Simulation summary

Pd2Si in P-62m, (10-10) surface, 11.2 Å film by GGA-PBEsol -> mean NN distance 2.411 Å, z_max − z_min of the slab's atomic positions 9.631 Å, minimum interatomic distance 2.353 Å
Al3Sn in I4/mmm, (100) surface, 8.5 Å film by revPBE+SOC -> density of states within about 0.2 eV of the Fermi energy 0.505 states/eV per atom